Simulation summary

Mn2OSe (R-3m, #166), at a pressure of 5 GPa by DFT-PBE → density of states within about 0.2 eV of the Fermi energy 0.464 states/eV per atom, mean magnitude of the group velocity on the Fermi surface 3.408 10⁵ m/s, DOS spin polarization near E_F -14.52 %, maximum site-projected spin moment 3.582 μ_B
Ti2SiTe6 (C2/m), +1% biaxial strain in the (001) plane by PBE+D3(BJ) → density of states within about 0.2 eV of the Fermi energy 0.459 states/eV per atom, mean in-plane normal stress in the tension-positive convention 0.948 GPa
Zn2Al3 (C2/m, #12), ε_biax = +1% in the (100) plane by DFT-PBE → density of states within about 0.2 eV of the Fermi energy 0.350 states/eV per atom
Mn2FeNi3 (Pmmm, #47), sheared by +2.25% between the [010] and [100] axes by DFT-PBEsol → density of states within about 0.2 eV of the Fermi energy 0.999 states/eV per atom, DOS spin polarization near E_F -22.94 %, maximum site-projected spin moment 3.269 μ_B, strain energy per atom 2.161 meV/atom, shear stress 2.691 GPa
CuIn (R-3m) by rSCAN → density of states within about 0.2 eV of the Fermi energy 0.348 states/eV per atom, mean magnitude of the group velocity on the Fermi surface 12.55 10⁵ m/s
Ti3NiSi4 (Pm, #6) by WC → density of states within about 0.2 eV of the Fermi energy 0.488 states/eV per atom
TiMo (Cmmm, #65), uniaxially strained by -2.4% along [010], zero transverse strain by PBEsol+SOC → density of states within about 0.2 eV of the Fermi energy 1.228 states/eV per atom, mean magnitude of the group velocity on the Fermi surface 4.381 10⁵ m/s
GaAl (Cmmm) by DFT-PBEsol (remark: doubtful: the k-mesh, or the interpolation on it, may be too coarse) → density of states within about 0.2 eV of the Fermi energy 0.410 states/eV per atom, mean magnitude of the group velocity on the Fermi surface 14.61 10⁵ m/s
Na2CoMnO4 (P-3m1) by DFT-PBE (remark: doubtful) → density of states within about 0.2 eV of the Fermi energy 0.533 states/eV per atom, DOS spin polarization near E_F 5.65 %, maximum site-projected spin moment 2.741 μ_B
PbVCSn (P3m1, #156), in the PbSiCSn lattice by DFT-PBEsol → density of states within about 0.2 eV of the Fermi energy 0.728 states/eV per atom, mean magnitude of the group velocity on the Fermi surface 2.692 10⁵ m/s, DOS spin polarization near E_F 38.13 %, maximum site-projected spin moment 1.579 μ_B
In2AlP2Sb (P3m1) by r2SCAN+D3(BJ) → density of states within about 0.2 eV of the Fermi energy 0.017 states/eV per atom
W2VGeSi5 (Cm) by DFT-PBEsol → density of states within about 0.2 eV of the Fermi energy 0.327 states/eV per atom
Bi2TiScO6 (Amm2), on the lattice of Bi2TiAlO6 by DFT-PBEsol → density of states within about 0.2 eV of the Fermi energy 0.297 states/eV per atom
Mn2PCl (P3m1, #156), ferromagnetically ordered by DFT (LDA) → density of states within about 0.2 eV of the Fermi energy 0.721 states/eV per atom, mean magnitude of the group velocity on the Fermi surface 1.283 10⁵ m/s, DOS spin polarization near E_F -72.51 %, maximum site-projected spin moment 3.540 μ_B
WAsI (P-6m2) by optB88-vdW → density of states within about 0.2 eV of the Fermi energy 0.894 states/eV per atom
Li2TaOsO6 (R3, #146) by DFT (LDA) → density of states within about 0.2 eV of the Fermi energy 0.527 states/eV per atom, DOS spin polarization near E_F 31.32 %, maximum site-projected spin moment 0.992 μ_B